Computed values

## amorphous indium-zinc oxide (1:5 In:Zn), O atom (bonded to 4 Zn; 3.63 Å from the defect) at interstitial H (charge -1; as H on metal; nearest metals Zn at 1.6 Å, Zn at 1.9 Å, Zn at 2.4 Å, Zn at 2.4 Å and Zn at 2.9 Å)
r²SCAN results
remark: such values missed their lab check; a learned potential made the glass; usually not the lowest form at this charge
C_Q(¹⁷O): -2.39 MHz
quadrupolar asymmetry parameter η_Q: 0.33

## amorphous indium gallium zinc oxide with an atomic ratio of In:Ga:Zn = 2:1:2, O atom (bonded to 2 In and 2 Zn; 3.07 Å from the defect) at an O vacancy holding one H (charge +1; as H on metal; the missing O was bonded to 2 Ga and 1 Zn; nearest metals Ga at 1.8 Å, Zn at 2.1 Å, Ga at 2.3 Å, Zn at 2.9 Å and In at 3.2 Å)
r²SCAN results
remark: such values missed their lab check; a learned potential made the glass
C_Q(¹⁷O): -3.11 MHz
quadrupolar asymmetry parameter η_Q: 0.45

## a-InGaZnO4 model prepared by cooling at 270 K/ps, O atom (bonded to 1 In and 3 Zn; 3.93 Å from the defect) at interstitial H (charge -1; as a hydroxyl; nearest metals Ga at 2.3 Å, Ga at 2.3 Å, Zn at 2.4 Å, Zn at 2.5 Å and In at 3.2 Å)
LAK on r2SCAN geometries results
remark: such values missed their lab check; a learned potential made the glass; metals trap two of the electrons, and in HSE06 such forms are almost never as stable as charge +1; includes a lasting rearrangement of the glass
C_Q(¹⁷O): 2.53 MHz

## amorphous indium gallium zinc oxide with an atomic ratio of In:Ga:Zn = 2:1:1, O atom (bonded to 2 In and 1 Zn; 3.47 Å from the defect) at an O vacancy holding one H (charge -1; as H on metal; the missing O was bonded to 1 In, 1 Ga and 2 Zn; nearest metals In at 1.8 Å, Zn at 2.0 Å, Zn at 2.3 Å, Ga at 2.7 Å and Ga at 3.5 Å)
HSE06 on r2SCAN geometries results
remark: such values missed their lab check; a learned potential made the glass; it may ionize in a larger cell; metals trap two of the electrons, and in HSE06 such forms are almost never as stable as charge +1
C_Q(¹⁷O): 4.70 MHz

## a-Ga2O3, O atom (bonded to 3 Ga; 3.75 Å from the defect) at interstitial H (charge -1; as H on metal; nearest metals Ga at 1.5 Å, Ga at 2.9 Å, Ga at 2.9 Å, Ga at 3.0 Å and Ga at 3.0 Å)
LAK on r2SCAN geometries results
remark: such values missed their lab check; a learned potential made the glass; usually not the lowest form at this charge; includes a lasting rearrangement of the glass
C_Q(¹⁷O): 5.49 MHz

## amorphous indium gallium zinc oxide with an atomic ratio of In:Ga:Zn = 1:3:6, O atom (bonded to 2 In and 1 Zn at 1.97 to 2.15 Å), quenched, defect-free, sample ID 4
HSE06 on r2SCAN geometries results
remark: such values missed their lab check; a learned potential made the glass
C_Q(¹⁷O): -2.97 MHz

## amorphous gallium-zinc oxide (1:1 Ga:Zn), O atom (bonded to 1 Ga and 3 Zn; 2.93 Å from the defect) at interstitial H (charge -1; as H on metal; nearest metals Zn at 1.7 Å, Zn at 1.9 Å, Zn at 2.3 Å, Zn at 2.8 Å and Zn at 3.0 Å)
HSE06 on r2SCAN geometries results
remark: such values missed their lab check; a learned potential made the glass; usually not the lowest form at this charge; includes a lasting rearrangement of the glass
C_Q(¹⁷O): 2.38 MHz

## amorphous indium gallium zinc oxide with an atomic ratio of In:Ga:Zn = 1:1:2, O atom (bonded to 1 In, 1 Ga and 1 Zn; 2.97 Å from the defect) at an O vacancy holding one H (charge +1; as H on metal; the missing O was bonded to 1 In, 1 Ga and 2 Zn; nearest metals Zn at 2.0 Å, Zn at 2.0 Å, In at 2.2 Å, Ga at 2.5 Å and Zn at 3.4 Å)
HSE06 on r2SCAN geometries results
remark: such values missed their lab check; a learned potential made the glass
C_Q(¹⁷O): 6.12 MHz